First-principles data

With GGA-PBEsol, we obtain for Ga8Ni3Y3 (Immm) a bulk modulus of 102 GPa.